r2SCAN+rVV10 gives PdGa2Se4 in I4/m, no. 87 a density of 5.70 g/cm³, an energy above competing phases of 17 meV/atom and a cohesive energy of 3.63 eV/atom. r2SCAN+rVV10 predicts that Sr2SnSe3 in Imm2, no. 44 has a density of 4.94 g/cm³ and a cohesive energy of 4.29 eV/atom. vdW-DF3-opt2 predicts that ZrCl in P-3m1 has a density of 4.83 g/cm³, an energy above competing phases of 49 meV/atom and a states at Fermi level of 0.70 per eV per atom. r²SCAN predicts that Li6Hg in R-3 has a density of 3.13 g/cm³, an energy above competing phases of 2 meV/atom, a cohesive energy of 1.58 eV/atom and a states at Fermi level of 0.41 per eV per atom. GGA-PBEsol gives CsPbClF2 in Amm2, no. 38 a density of 5.23 g/cm³. r²SCAN gives BeAl3ThO3(BO3)3 in R32, no. 155 a density of 4.85 g/cm³ and a cohesive energy of 6.72 eV/atom. r²SCAN gives SrRhP in P6_3/mmc, no. 194 a density of 5.71 g/cm³, a cohesive energy of 4.58 eV/atom and a states at Fermi level of 0.958 per eV per atom. r2SCAN+rVV10 gives Li2WO3(TeO3) in P31c, no. 159 a density of 5.77 g/cm³, an energy above competing phases of 56 meV/atom and a cohesive energy of 5.11 eV/atom. In the lab, Li2WO3(TeO3) (P21/c) shows a density of 5.729 g/cm³ (calculated from unit cell). vdW-DF3-opt2 gives stannous telluride in Pnma, no. 62 a density of 6.44 g/cm³, an energy above competing phases of 26 meV/atom and a states at Fermi level of 0.01 per eV per atom. Experimentally, SnTe (Fm-3m) has a density of 6.45 g/cm³ (298 K). r²SCAN gives ZrOsSi in Pnma, no. 62 a density of 10.58 g/cm³, an energy above competing phases of 5 meV/atom, a cohesive energy of 7.07 eV/atom and a states at Fermi level of 0.13 per eV per atom. r2SCAN+rVV10 gives rubidium azide in C2/m, no. 12 a density of 2.99 g/cm³, an energy above competing phases of 17 meV/atom and a cohesive energy of 4.03 eV/atom. Measurements on RbN3 (I4/mcm) find a density of 2.79 g/cm³. r2SCAN+rVV10 gives CsI2F3 in Cmcm, no. 63 a density of 4.19 g/cm³ and a cohesive energy of 2.67 eV/atom. r2SCAN+rVV10 gives KSi4(SeH)3Se7 in P-1 a density of 3.45 g/cm³ and a cohesive energy of 3.48 eV/atom. GGA-PBE gives HfTiC2 in R-3m, no. 166 a density of 9.12 g/cm³, an energy above competing phases of 46 meV/atom, a cohesive energy of 7.68 eV/atom and a states at Fermi level of 0.14 per eV per atom. r²SCAN predicts that BaAu4Cd2 in I4/mcm has a density of 11.78 g/cm³, an energy above competing phases of 46 meV/atom, a cohesive energy of 3.00 eV/atom and a states at Fermi level of 0.40 per eV per atom. r²SCAN gives Rb3YF6 in R-3, no. 148 a density of 3.60 g/cm³ and a cohesive energy of 4.72 eV/atom. r²SCAN predicts that NbTcSb in I4/mmm, no. 139 has a density of 9.10 g/cm³, a cohesive energy of 5.17 eV/atom and a states at Fermi level of 0.712 per eV per atom. r²SCAN gives OsReO6 in P4/mmm, no. 123 a density of 7.49 g/cm³. GGA-PBEsol predicts that Li4H3F in P-6m2, no. 187 has a density of 1.11 g/cm³. r²SCAN gives natrotantite (Na2Ta4O11) a density of 7.69 g/cm³ and a cohesive energy of 6.83 eV/atom. Measurements on it find a density of 7.706 g/cm³ (natrotantite, calculated from X-ray cell). r²SCAN predicts that ScAgAu3 in Cm has a density of 13.95 g/cm³, a cohesive energy of 3.96 eV/atom and a states at Fermi level of 0.295 per eV per atom. r²SCAN predicts that thallous molybdate in Fddd, no. 70 has a density of 6.59 g/cm³, an energy above competing phases of 17 meV/atom and a cohesive energy of 4.68 eV/atom. r2SCAN+rVV10 predicts that sodium tellurate(IV) in P2_1/c, no. 14 has a density of 4.23 g/cm³, an energy above competing phases of 33 meV/atom and a cohesive energy of 3.85 eV/atom. r²SCAN gives scheelite hafnium germanate a density of 8.44 g/cm³, an energy above competing phases of -18 meV/atom and a cohesive energy of 6.43 eV/atom. r²SCAN gives Rb3Co2H9 in P-3m1, no. 164 a density of 3.44 g/cm³ and a cohesive energy of 2.47 eV/atom. r²SCAN gives KPtB in P-6m2, no. 187 a density of 6.84 g/cm³, an energy above competing phases of 171 meV/atom, a cohesive energy of 4.43 eV/atom and a states at Fermi level of 0.30 per eV per atom. r²SCAN predicts that iron arsenide sulfide in P2_1/c, no. 14 has a density of 6.34 g/cm³, an energy above competing phases of 5 meV/atom and a cohesive energy of 3.86 eV/atom. Experiment gives it a density of 6.07 g/cm³ (arsenopyrite). r2SCAN+rVV10 predicts that selenium(II) iodide in P4/mmm, no. 123 has a density of 5.37 g/cm³, a cohesive energy of 1.70 eV/atom and a states at Fermi level of 0.51 per eV per atom. r²SCAN gives Te3S in P3121 a density of 5.13 g/cm³, an energy above competing phases of 29 meV/atom and a cohesive energy of 2.41 eV/atom. rev-vdW-DF2 predicts that PbThI6 in R3, no. 146 has a density of 5.52 g/cm³. GGA-PBE gives Na2Li3Cu2Ge2 in P-3m1 a density of 3.60 g/cm³, an energy above competing phases of 48 meV/atom, a cohesive energy of 2.58 eV/atom and a states at Fermi level of 0.13 per eV per atom. r²SCAN predicts that LiBeH2(BH4) in C2 has a density of 0.56 g/cm³, an energy above competing phases of 92 meV/atom and a cohesive energy of 3.03 eV/atom.